[PET-MAD-S 1.6+D3(BJ) (machine-learned potential)] TePI [P3m1] (remark: without LO-TO splitting): highest zone-center phonon = 323 cm-1